Compound, Symmetry, System, Functional, Remark, ε_∞ (isotropic average), n_∞ (orientational average)
Na2K2GeO4, C2/m, with the lattice vectors of K2Na2SnO4, GGA-PBEsol, doubtful, 3.955, 1.989
BaCa4Te5, I4/mmm, with the lattice vectors of Ca4PbTe5, GGA-PBEsol, doubtful, 7.082, 2.661
CsBrF2, Pnnm, at a pressure of 8 GPa, r²SCAN, -, 2.907, 1.705
Bi2Au2K3Cs, Pm, -, GGA-PBEsol, doubtful, 9.098, 3.016